Computed values

DFT (r2SCAN) predicts that V_O near the interfaces of a HfO2/SiO2 bilayer on Si(001) (3.6 Å into the amorphous HfO2 from interface 3, the second interface of SiO2 with HfO2, at a site bonded to 3 Hf) (remark: one site in one model; a metastable level in HSE06; the same calculation in HSE06 missed its lab check) has an ε(+1/0) − E_VBM, Si of 0.33 eV.
HISS predicts that a silicon vacancy (V_Si) in the vicinity of the Si(001)-Si4O5N2 interface (7.7 Å into the Si from interface 1, at a site bonded to 4 Si) (remark: one site in one model; a nearby site is lower; a lower state of another sort isn't counted; a broken-symmetry spin state; the same calculation in HSE06 missed its lab check) has an ε(+1/0) − E_VBM, Si of 0.19 eV.
HISS gives a silicon vacancy (V_Si) in the vicinity of the Si(111)-SiO2 interface (0.9 Å into the Si from interface 1, at a site bonded to 1 O + 3 Si) (remark: one site in one model; includes a wider rearrangement of the stack; the carrier is trapped on other atoms nearby; its rebonding leaves an atom further out short of a bond; a broken-symmetry spin state; the same calculation in HSE06 missed its lab check) an ε(0/-1) − E_VBM, Si of 1.26 eV.
TASK predicts that a silicon vacancy (V_Si) in the vicinity of the Si(001)-Al2O3 interface (4.6 Å into the Si from interface 1, the upper (001) face of Si against Al2O3, at a site bonded to 4 Si) (remark: one site in one model; the defect moves or rebonds away from this site; a nearby site is lower; a lower state of another sort isn't counted; includes a wider rearrangement of the stack; not converged with the cell's size; the same calculation in HSE06 missed its lab check) has an ε(0/-2) − E_VBM, Si of 0.78 eV.
TASK predicts that the P_Si–H complex near the Si(001)/Si3N4 interface (9.3 Å into the Si from interface 1) (remark: one site in one model; one charge is only metastable; the passivant doesn't stay bonded at the defect; the same calculation in HSE06 missed its lab check) has an ε(+2/+1) − E_VBM, Si of -0.02 eV.
HISS gives nitrogen vacancy near the Si2N2O/Si(001) interface (3.3 Å into the amorphous Si2N2O from interface 1, at a site bonded to 3 Si) (remark: one site in one model; the same calculation in HSE06 missed its lab check) an ε(+1/0) − E_VBM, Si of 0.75 eV and an ε(0/-1) − E_VBM, Si of 1.37 eV.
DFT (r2SCAN) predicts that near-interface H interstitial in HfO2/Si(001) (0.1 Å into the amorphous HfO2 from interface 2, the lower (001) face of Si against HfO2, bonded to 2 Si at charge +1, bonded to 1 Si at charge -1) (remark: one site in one model; the same calculation in HSE06 missed its lab check) has an ε(+1/-1) − E_VBM, Si of 0.17 eV.
HISS predicts that V_O near the interfaces of a Hf0.5Zr0.5O2/SiO2 bilayer on Si(001) (2.1 Å into the amorphous SiO2 from interface 2, the first interface of SiO2 with Hf0.5Zr0.5O2, at a site bonded to 2 Si) (remark: one site in one model; includes a wider rearrangement of the stack; the same calculation in HSE06 missed its lab check) has an ε(+2/0) − E_VBM, Si of 0.08 eV.
hybrid DFT (HSE06) gives H_i near the interfaces of the ZrO2/SiO2/Si(001) stack (0.7 Å into the amorphous SiO2 from interface 2, the first interface of SiO2 with ZrO2, bonded to 1 O at charge +1, bonded to 2 Zr at charge -1) (remark: one site in one model; one charge is only metastable; the H stays a proton, with its electrons on the stack's own atoms; this method missed its lab check) an ε(+1/0) − E_VBM, Si of 1.38 eV, an energy from the +1/0 defect level up to the conduction band minimum of silicon of -0.25 eV, an E(+1/0) − E_V, with E_V of amorphous SiO2 of 4.90 eV, a conduction band minimum of amorphous SiO2 minus the (+1/0) charge transition level of 2.58 eV, an E(+1/0) − E_V, with E_V of amorphous ZrO2 of 4.47 eV and a conduction band minimum of amorphous ZrO2 minus the (+1/0) charge transition level of 0.60 eV.